Computed values

At the r²SCAN+U level, NiLi2P4O12 (Cc) shows an average Bader charge of Li of 0.92 e, an average Bader charge of Ni of 1.45 e, an average Bader charge of P of 3.88 e and an average Bader charge of O of -1.57 e.
According to r2SCAN, Mg3Ag3Zn2 (Immm) has an average Bader charge of Mg of 1.56 e, an average Bader charge of Ag of -1.37 e and an average Bader charge of Zn of -0.29 e.
At the r2SCAN level, Cu5BaSi2 (Immm) shows an average Bader charge of Ba of 1.26 e, an average Bader charge of Cu of -0.18 e and an average Bader charge of Si of -0.19 e.
At the r2SCAN level, Ga2AuPdSr (P4/nmm) shows an average Bader charge of Sr of 1.44 e, an average Bader charge of Pd of -0.77 e, an average Bader charge of Au of -1.26 e and an average Bader charge of Ga of 0.29 e.
At the r²SCAN+rVV10 level, CdLaRbTe3 (Cmcm) shows an average Bader charge of Rb of 0.81 e, an average Bader charge of La of 1.75 e, an average Bader charge of Cd of 0.46 e and an average Bader charge of Te of -1.01 e.
According to r²SCAN+rVV10, TiRb2Cl4F2 (C2/m) has an average Bader charge of Rb of 0.89 e, an average Bader charge of Ti of 2.27 e, an average Bader charge of Cl of -0.66 e and an average Bader charge of F of -0.70 e.
At the r²SCAN+U+rVV10 level, NpCuAgCl6 (P-31c) shows an average Bader charge of Ag of 0.68 e, an average Bader charge of Cu of 0.70 e, an average Bader charge of Np of 2.30 e and an average Bader charge of Cl of -0.61 e.
At the r2SCAN level, Pd4TiHf2As4 (Pm) shows an average Bader charge of Hf of 1.77 e, an average Bader charge of Ti of 1.45 e, an average Bader charge of Pd of -0.45 e and an average Bader charge of As of -0.80 e.